Relaxed structures from a DFT study of NH2 adsorbed on Rh(111) precovered with 2.5 Me-amd per nm²

They can include metastable forms and reference structures, such as a clean host or a free molecule. Learned potentials proposed many of the starting structures, and made any amorphous part.

A slab (C16H38N9Rh100), relaxed in rev-vdW-DF2 with the first 50 atoms held:
163
Lattice="13.4753 0 0 -6.7377 11.67 0 0 0 25" pbc="T T F"
Rh 0 1.556 6
Rh 2.695 1.556 6
Rh 5.39 1.556 6
Rh 8.085 1.556 6
Rh 10.78 1.556 6
Rh -1.347 3.89 6
Rh 1.348 3.89 6
Rh 4.043 3.89 6
Rh 6.738 3.89 6
Rh 9.433 3.89 6
Rh -2.695 6.224 6
Rh 0 6.224 6
Rh 2.695 6.224 6
Rh 5.39 6.224 6
Rh 8.085 6.224 6
Rh -4.043 8.558 6
Rh -1.347 8.558 6
Rh 1.348 8.558 6
Rh 4.043 8.558 6
Rh 6.738 8.558 6
Rh -5.39 10.892 6
Rh -2.695 10.892 6
Rh 0 10.892 6
Rh 2.695 10.892 6
Rh 5.39 10.892 6
Rh 1.348 0.778 8.2
Rh 4.043 0.778 8.2
Rh 6.738 0.778 8.2
Rh 9.433 0.778 8.2
Rh 12.128 0.778 8.2
Rh 0 3.112 8.2
Rh 2.695 3.112 8.2
Rh 5.39 3.112 8.2
Rh 8.085 3.112 8.2
Rh 10.78 3.112 8.2
Rh -1.347 5.446 8.2
Rh 1.348 5.446 8.2
Rh 4.043 5.446 8.2
Rh 6.738 5.446 8.2
Rh 9.433 5.446 8.2
Rh -2.695 7.78 8.2
Rh 0 7.78 8.2
Rh 2.695 7.78 8.2
Rh 5.39 7.78 8.2
Rh 8.085 7.78 8.2
Rh -4.043 10.114 8.2
Rh -1.347 10.114 8.2
Rh 1.348 10.114 8.2
Rh 4.043 10.114 8.2
Rh 6.738 10.114 8.2
Rh 1.349 2.337 10.343
Rh -0.004 9.33 10.342
Rh 5.393 9.33 10.345
Rh 2.698 0.005 10.37
Rh -1.352 2.341 10.377
Rh 6.751 2.323 10.373
Rh 9.421 2.326 10.361
Rh 4.048 2.35 10.374
Rh -2.681 4.661 10.38
Rh -0.002 4.668 10.372
Rh 2.709 4.66 10.369
Rh 5.397 4.666 10.376
Rh 8.087 4.674 10.352
Rh -4.039 7.006 10.352
Rh -1.349 6.983 10.408
Rh 1.338 6.986 10.38
Rh 4.06 6.993 10.378
Rh 6.744 6.984 10.414
Rh -2.693 9.349 10.368
Rh 2.692 9.344 10.373
Rh -5.394 9.351 10.372
Rh -6.724 11.665 10.376
Rh -1.361 11.665 10.374
Rh 1.346 11.664 10.375
Rh 4.033 11.66 10.376
Rh 0.008 1.563 12.507
Rh 2.694 1.58 12.503
Rh 5.391 1.559 12.503
Rh 10.805 1.555 12.503
Rh 9.427 3.842 12.477
Rh 1.358 3.881 12.501
Rh 6.753 3.873 12.503
Rh 2.681 6.24 12.507
Rh -4.048 8.591 12.488
Rh -1.348 8.564 12.511
Rh 1.337 8.559 12.505
Rh 4.04 8.562 12.506
Rh 6.732 8.567 12.515
Rh -0.018 10.875 12.503
Rh 5.396 10.888 12.509
Rh 8.093 1.538 12.646
Rh -1.34 3.886 12.646
Rh 4.042 3.901 12.645
Rh -0.019 6.218 12.642
Rh 8.106 6.229 12.619
Rh -2.736 6.253 12.602
Rh -2.695 10.895 12.642
Rh 5.393 6.219 12.652
Rh -5.383 10.9 12.656
Rh 2.695 10.895 12.653
N 9.432 6.195 14.217
N 8.175 1.406 14.694
N -1.24 4.029 14.688
N 4.093 4.049 14.688
N -0.025 6.02 14.681
N 5.273 6.062 14.694
N -5.176 10.935 14.697
N -2.843 10.885 14.688
N 2.581 11.042 14.699
H 2.77 2.431 14.789
H 10.855 2.468 14.834
H 6.917 3.074 14.791
H 9.478 5.351 14.799
H -4.039 7.029 14.814
H 0.744 7.956 14.83
H 6.072 7.988 14.815
H 3.366 9.107 14.811
H -0.781 10.535 14.774
H 6.222 10.759 14.822
C 8.795 0.418 15.348
C -0.522 4.96 15.326
C 4.742 5.018 15.341
C -4.004 10.981 15.342
C 0.682 7.041 15.444
C 7.569 2.486 15.461
C 3.452 2.987 15.456
C 11.608 2.968 15.466
C 5.894 7.123 15.477
C 3.168 9.959 15.482
C -1.602 10.828 15.452
C 7.074 10.982 15.485
H 1.722 6.739 15.681
H -1.144 2.192 15.783
H 5.409 0.142 15.882
H 0.154 0.314 15.92
H 4.185 2.259 15.854
H 8.322 3.183 15.881
H 6.879 6.821 15.884
H 4.132 10.246 15.944
H 6.938 2.11 16.289
H 2.845 3.382 16.292
H 5.249 7.464 16.307
H 2.485 9.605 16.277
H -1.643 10.077 16.262
H 7.072 10.235 16.301
H 11.09 3.359 16.363
H 0.156 7.304 16.38
C -0.253 4.803 16.81
C 4.883 4.938 16.848
C -4.008 11.145 16.848
C 8.913 0.481 16.857
H -0.256 3.747 17.1
H 0.725 5.223 17.073
H 9.843 0.012 17.199
H 1.933 0.162 17.161
H 8.905 1.516 17.216
H 4.845 3.9 17.197
H 5.837 5.37 17.175
H -3.056 11.541 17.214
H 1.338 11.621 17.344
H -1.013 5.322 17.419
H 4.077 5.494 17.356
H -4.189 10.181 17.354

A slab (C16H38N9Rh100), relaxed in rev-vdW-DF2 with the first 50 atoms held:
163
Lattice="13.4753 0 0 -6.7377 11.67 0 0 0 25" pbc="T T F"
Rh 0 1.556 6
Rh 2.695 1.556 6
Rh 5.39 1.556 6
Rh 8.085 1.556 6
Rh 10.78 1.556 6
Rh -1.347 3.89 6
Rh 1.348 3.89 6
Rh 4.043 3.89 6
Rh 6.738 3.89 6
Rh 9.433 3.89 6
Rh -2.695 6.224 6
Rh 0 6.224 6
Rh 2.695 6.224 6
Rh 5.39 6.224 6
Rh 8.085 6.224 6
Rh -4.043 8.558 6
Rh -1.347 8.558 6
Rh 1.348 8.558 6
Rh 4.043 8.558 6
Rh 6.738 8.558 6
Rh -5.39 10.892 6
Rh -2.695 10.892 6
Rh 0 10.892 6
Rh 2.695 10.892 6
Rh 5.39 10.892 6
Rh 1.348 0.778 8.2
Rh 4.043 0.778 8.2
Rh 6.738 0.778 8.2
Rh 9.433 0.778 8.2
Rh 12.128 0.778 8.2
Rh 0 3.112 8.2
Rh 2.695 3.112 8.2
Rh 5.39 3.112 8.2
Rh 8.085 3.112 8.2
Rh 10.78 3.112 8.2
Rh -1.347 5.446 8.2
Rh 1.348 5.446 8.2
Rh 4.043 5.446 8.2
Rh 6.738 5.446 8.2
Rh 9.433 5.446 8.2
Rh -2.695 7.78 8.2
Rh 0 7.78 8.2
Rh 2.695 7.78 8.2
Rh 5.39 7.78 8.2
Rh 8.085 7.78 8.2
Rh -4.043 10.114 8.2
Rh -1.347 10.114 8.2
Rh 1.348 10.114 8.2
Rh 4.043 10.114 8.2
Rh 6.738 10.114 8.2
Rh 5.392 0.001 10.342
Rh -1.345 2.331 10.338
Rh -4.035 7.003 10.345
Rh 4.042 7.001 10.333
Rh 2.691 0.017 10.382
Rh 8.089 0.014 10.375
Rh 1.363 2.343 10.409
Rh 4.043 2.339 10.372
Rh 6.749 2.326 10.369
Rh 9.432 2.331 10.374
Rh 0.005 4.672 10.353
Rh 2.705 4.658 10.38
Rh 5.388 4.659 10.375
Rh 8.097 4.662 10.373
Rh 10.765 4.662 10.373
Rh -1.331 7.006 10.414
Rh 1.343 7.011 10.382
Rh 6.74 7.017 10.372
Rh -2.675 9.327 10.38
Rh 0.006 9.334 10.373
Rh 2.684 9.331 10.374
Rh 5.394 9.337 10.373
Rh 8.08 9.334 10.377
Rh 4.053 11.658 10.37
Rh 6.73 11.667 10.371
Rh 5.398 1.544 12.499
Rh 10.792 1.54 12.499
Rh -0.015 1.556 12.513
Rh -1.395 3.846 12.49
Rh 6.723 3.906 12.503
Rh -2.709 6.219 12.514
Rh 2.742 6.249 12.479
Rh 5.39 6.231 12.502
Rh 8.085 6.231 12.508
Rh -4.035 8.556 12.509
Rh 4.033 8.551 12.501
Rh -5.364 10.901 12.507
Rh -2.686 10.897 12.51
Rh -0.004 10.91 12.504
Rh 2.695 10.89 12.503
Rh 2.696 1.574 12.644
Rh 8.081 1.562 12.644
Rh 1.298 3.902 12.607
Rh 4.046 3.89 12.644
Rh -0.016 6.169 12.606
Rh 1.351 8.561 12.643
Rh 5.402 10.887 12.644
Rh 9.413 3.887 12.656
Rh -1.328 8.55 12.65
Rh 6.744 8.571 12.654
N 0.701 5.071 14.214
N 2.804 1.718 14.684
N 8.12 1.723 14.69
N 4.043 3.694 14.684
N 9.333 3.716 14.697
N -1.125 8.606 14.693
N 1.208 8.573 14.689
N 6.634 8.727 14.699
N 5.476 10.752 14.689
H 6.772 0.125 14.788
H 1.379 0.197 14.823
H 10.893 0.699 14.796
H -0.008 4.651 14.824
H 1.445 5.492 14.781
H 4.865 5.607 14.843
H 10.187 5.62 14.822
H 7.424 6.794 14.819
H 3.274 8.25 14.782
H -3.199 8.397 14.812
C 3.533 2.637 15.325
C 8.785 2.681 15.344
C 0.044 8.66 15.341
C 6.112 9.776 15.345
C 4.796 4.684 15.444
C 11.603 0.166 15.451
C 2.137 0.68 15.461
C 7.46 0.672 15.457
C 9.991 4.756 15.479
C 7.228 7.65 15.486
C 2.45 8.545 15.455
C -2.353 8.636 15.478
H 5.835 4.354 15.647
H 12.349 0.909 15.798
H -3.901 11.557 15.791
H -2.506 4.422 15.879
H 8.194 7.94 15.941
H 2.713 9.539 15.868
H -2.552 9.638 15.906
H 1.444 11.603 15.858
H 1.618 1.093 16.346
H 6.857 1.076 16.291
H 9.365 5.109 16.319
H 6.551 7.299 16.287
H 2.418 7.81 16.282
H -2.346 7.892 16.296
H 4.297 11.464 16.324
H 4.305 4.943 16.4
C 3.804 2.47 16.807
C 0.036 8.828 16.846
C 8.93 2.598 16.85
C 6.25 9.86 16.852
H 3.752 1.416 17.101
H 4.804 2.842 17.061
H 8.842 1.566 17.205
H 9.906 2.983 17.169
H 0.979 9.245 17.211
H 7.17 9.372 17.191
H -0.774 9.5 17.157
H 6.277 10.902 17.188
H 3.075 3.027 17.42
H 8.156 3.197 17.36
H -0.126 7.862 17.354
H 5.404 9.365 17.359

A slab (C16H38N9Rh100), relaxed in rev-vdW-DF2 with the first 50 atoms held:
163
Lattice="13.4753 0 0 -6.7377 11.67 0 0 0 25" pbc="T T F"
Rh 0 1.556 6
Rh 2.695 1.556 6
Rh 5.39 1.556 6
Rh 8.085 1.556 6
Rh 10.78 1.556 6
Rh -1.347 3.89 6
Rh 1.348 3.89 6
Rh 4.043 3.89 6
Rh 6.738 3.89 6
Rh 9.433 3.89 6
Rh -2.695 6.224 6
Rh 0 6.224 6
Rh 2.695 6.224 6
Rh 5.39 6.224 6
Rh 8.085 6.224 6
Rh -4.043 8.558 6
Rh -1.347 8.558 6
Rh 1.348 8.558 6
Rh 4.043 8.558 6
Rh 6.738 8.558 6
Rh -5.39 10.892 6
Rh -2.695 10.892 6
Rh 0 10.892 6
Rh 2.695 10.892 6
Rh 5.39 10.892 6
Rh 1.348 0.778 8.2
Rh 4.043 0.778 8.2
Rh 6.738 0.778 8.2
Rh 9.433 0.778 8.2
Rh 12.128 0.778 8.2
Rh 0 3.112 8.2
Rh 2.695 3.112 8.2
Rh 5.39 3.112 8.2
Rh 8.085 3.112 8.2
Rh 10.78 3.112 8.2
Rh -1.347 5.446 8.2
Rh 1.348 5.446 8.2
Rh 4.043 5.446 8.2
Rh 6.738 5.446 8.2
Rh 9.433 5.446 8.2
Rh -2.695 7.78 8.2
Rh 0 7.78 8.2
Rh 2.695 7.78 8.2
Rh 5.39 7.78 8.2
Rh 8.085 7.78 8.2
Rh -4.043 10.114 8.2
Rh -1.347 10.114 8.2
Rh 1.348 10.114 8.2
Rh 4.043 10.114 8.2
Rh 6.738 10.114 8.2
Rh 1.353 2.337 10.342
Rh -1.346 7.003 10.344
Rh 6.735 7.007 10.349
Rh 1.352 11.667 10.343
Rh 5.387 0.009 10.378
Rh 10.784 0.017 10.372
Rh -1.345 2.335 10.374
Rh 4.058 2.322 10.37
Rh 6.741 2.331 10.371
Rh 9.446 2.325 10.37
Rh -2.685 4.663 10.372
Rh -0.012 4.663 10.377
Rh 2.7 4.682 10.379
Rh 5.407 4.66 10.362
Rh 8.081 4.658 10.376
Rh -4.049 7.015 10.374
Rh 1.351 6.998 10.374
Rh 4.03 7 10.382
Rh -2.708 9.329 10.378
Rh 0.018 9.325 10.379
Rh 2.698 9.319 10.412
Rh 5.386 9.334 10.352
Rh 8.07 9.327 10.415
Rh -6.723 11.664 10.365
Rh -4.056 11.657 10.371
Rh 8.097 1.542 12.501
Rh 0.026 1.562 12.498
Rh 2.691 1.565 12.51
Rh 1.349 3.88 12.512
Rh 4.018 3.886 12.502
Rh 9.418 3.905 12.505
Rh -2.699 6.23 12.506
Rh -0.023 6.221 12.504
Rh 5.393 6.177 12.475
Rh 8.079 6.22 12.507
Rh -1.345 8.555 12.51
Rh -2.668 10.899 12.505
Rh 0.01 10.891 12.508
Rh 2.696 10.904 12.514
Rh 5.394 10.947 12.484
Rh -1.357 3.89 12.648
Rh 6.735 3.879 12.642
Rh 2.689 6.219 12.643
Rh 1.363 8.547 12.65
Rh 6.701 8.544 12.605
Rh -4.048 8.57 12.644
Rh 4.081 8.601 12.608
Rh -5.375 10.897 12.643
Rh 5.394 1.56 12.651
Rh 10.775 1.572 12.652
N 5.391 8.527 14.217
N 5.469 1.734 14.692
N 10.832 1.75 14.698
N -1.439 3.748 14.689
N 6.714 3.706 14.684
N 2.625 6.358 14.689
N 1.409 8.349 14.693
N -4.107 8.748 14.689
N -5.294 10.757 14.692
H 9.493 0.149 14.803
H 4.058 0.2 14.817
H 0.084 0.668 14.819
H 4.021 4.803 14.797
H 7.55 5.617 14.819
H -0.591 5.658 14.802
H -3.329 6.812 14.823
H 5.344 7.685 14.801
H 5.437 9.361 14.813
H 0.585 10.264 14.822
C 6.181 2.666 15.334
C 11.493 2.717 15.344
C 1.947 7.309 15.339
C -4.617 9.8 15.337
C 7.444 4.713 15.444
C 0.827 0.164 15.46
C 4.774 0.719 15.475
C 10.16 0.715 15.475
C -0.77 4.789 15.46
C 3.295 5.313 15.455
C -3.446 7.703 15.463
C 0.748 9.389 15.473
H 8.469 4.38 15.703
H 1.559 0.934 15.773
H 0.216 4.456 15.837
H 2.592 4.538 15.818
H -2.43 8.002 15.791
H -0.248 9.068 15.839
H -1.276 11.621 15.88
H 4.135 11.657 15.914
H 9.535 1.137 16.284
H 4.201 1.162 16.311
H -1.381 5.138 16.312
H 3.857 5.719 16.317
H -4.035 7.403 16.348
H 1.358 9.719 16.334
H 6.914 5.006 16.369
H -6.441 11.459 16.355
C 6.394 2.543 16.829
C 1.773 7.21 16.842
C -4.401 9.913 16.833
C 11.639 2.652 16.851
H 7.389 2.911 17.11
H 0.79 7.593 17.144
H -3.413 9.525 17.11
H 6.314 1.502 17.157
H 11.511 1.632 17.225
H -0.843 3.003 17.158
H 1.85 6.174 17.185
H -4.46 10.954 17.168
H 5.651 3.132 17.394
H 10.894 3.293 17.353
H 2.536 7.802 17.375
H -5.152 9.333 17.395

A slab (C16H38N9Rh100), relaxed in rev-vdW-DF2 with the first 50 atoms held:
163
Lattice="13.4753 0 0 -6.7377 11.67 0 0 0 25" pbc="T T F"
Rh 0 1.556 6
Rh 2.695 1.556 6
Rh 5.39 1.556 6
Rh 8.085 1.556 6
Rh 10.78 1.556 6
Rh -1.347 3.89 6
Rh 1.348 3.89 6
Rh 4.043 3.89 6
Rh 6.738 3.89 6
Rh 9.433 3.89 6
Rh -2.695 6.224 6
Rh 0 6.224 6
Rh 2.695 6.224 6
Rh 5.39 6.224 6
Rh 8.085 6.224 6
Rh -4.043 8.558 6
Rh -1.347 8.558 6
Rh 1.348 8.558 6
Rh 4.043 8.558 6
Rh 6.738 8.558 6
Rh -5.39 10.892 6
Rh -2.695 10.892 6
Rh 0 10.892 6
Rh 2.695 10.892 6
Rh 5.39 10.892 6
Rh 1.348 0.778 8.2
Rh 4.043 0.778 8.2
Rh 6.738 0.778 8.2
Rh 9.433 0.778 8.2
Rh 12.128 0.778 8.2
Rh 0 3.112 8.2
Rh 2.695 3.112 8.2
Rh 5.39 3.112 8.2
Rh 8.085 3.112 8.2
Rh 10.78 3.112 8.2
Rh -1.347 5.446 8.2
Rh 1.348 5.446 8.2
Rh 4.043 5.446 8.2
Rh 6.738 5.446 8.2
Rh 9.433 5.446 8.2
Rh -2.695 7.78 8.2
Rh 0 7.78 8.2
Rh 2.695 7.78 8.2
Rh 5.39 7.78 8.2
Rh 8.085 7.78 8.2
Rh -4.043 10.114 8.2
Rh -1.347 10.114 8.2
Rh 1.348 10.114 8.2
Rh 4.043 10.114 8.2
Rh 6.738 10.114 8.2
Rh 2.695 4.667 10.343
Rh 8.085 4.662 10.342
Rh -0.006 9.336 10.35
Rh -6.733 11.668 10.342
Rh 2.711 0.006 10.412
Rh 5.386 0.012 10.382
Rh 1.367 2.323 10.377
Rh 4.048 2.333 10.374
Rh 6.728 2.323 10.378
Rh 9.45 2.327 10.368
Rh 12.119 2.333 10.378
Rh -2.69 4.686 10.37
Rh -0.001 4.682 10.377
Rh 5.388 4.681 10.375
Rh -4.029 6.992 10.367
Rh -1.348 7.02 10.41
Rh 1.331 7 10.38
Rh 4.053 6.996 10.373
Rh 6.737 7 10.373
Rh -2.696 9.341 10.352
Rh 2.701 9.344 10.377
Rh 5.404 9.329 10.369
Rh 8.073 9.325 10.373
Rh 1.363 11.659 10.362
Rh 4.047 11.669 10.371
Rh 0.007 1.548 12.507
Rh 8.076 1.58 12.501
Rh -1.34 3.863 12.505
Rh 1.351 3.889 12.507
Rh 4.035 3.913 12.503
Rh 6.747 3.893 12.51
Rh 9.423 3.889 12.507
Rh 2.688 6.225 12.507
Rh 8.093 6.199 12.498
Rh -4.089 8.528 12.488
Rh 1.349 8.566 12.511
Rh 4.022 8.564 12.505
Rh -5.399 10.887 12.514
Rh 0.043 10.913 12.475
Rh 5.408 10.89 12.5
Rh 2.713 1.55 12.649
Rh 5.393 1.564 12.643
Rh 10.779 1.554 12.649
Rh -2.696 6.21 12.642
Rh -0.012 6.224 12.646
Rh 5.386 6.234 12.649
Rh -1.354 8.595 12.603
Rh -2.712 10.839 12.607
Rh 2.705 10.902 12.644
Rh 6.721 8.558 12.651
N -1.991 9.741 14.217
N 10.665 1.416 14.69
N 5.24 1.548 14.688
N 2.908 1.623 14.691
N -2.543 6.205 14.689
N -0.208 6.166 14.693
N 5.491 6.368 14.69
N 6.576 8.433 14.695
N 2.849 11.019 14.685
H 7.279 1.095 14.797
H 0.836 1.4 14.825
H 11.287 3.409 14.808
H 4.32 4.638 14.802
H 1.857 5.856 14.797
H 8.855 5.969 14.789
H -2.698 9.297 14.813
H 1.621 9.334 14.821
H -1.287 10.205 14.8
H 7.225 10.417 14.796
C 10.215 0.335 15.335
C 4.078 1.674 15.338
C -1.375 6.233 15.342
C 6.089 7.37 15.343
C 2.344 9.885 15.449
C 6.48 1.48 15.454
C 1.678 1.705 15.469
C 11.191 2.532 15.47
C 4.951 5.257 15.464
C 1.021 6.095 15.475
C 9.695 6.211 15.463
C 7.093 9.555 15.471
H 3.148 9.169 15.715
H 6.811 2.474 15.813
H 1.466 2.738 15.81
H -1.279 2.321 15.884
H 5.75 4.599 15.859
H -3.997 7.204 15.907
H -5.391 9.338 15.918
H 1.265 7.057 15.966
H 0.981 5.302 16.245
H 6.402 0.794 16.319
H 1.69 1.032 16.346
H 10.513 2.813 16.297
H 9.699 5.454 16.269
H 4.319 5.599 16.304
H 6.399 9.866 16.274
H 1.818 10.198 16.369
C 10.421 0.22 16.831
C 4.076 1.891 16.838
C -1.373 6.334 16.854
C 6.212 7.285 16.851
H 3.273 2.581 17.126
H 3.863 10.846 17.119
H 11.28 0.814 17.161
H 5.025 2.314 17.182
H 6.431 6.256 17.163
H -2.257 6.866 17.22
H -0.485 6.865 17.214
H 7.011 7.93 17.229
H -1.371 5.332 17.317
H 5.272 7.586 17.346
H 9.535 0.57 17.389
H 3.909 0.946 17.382
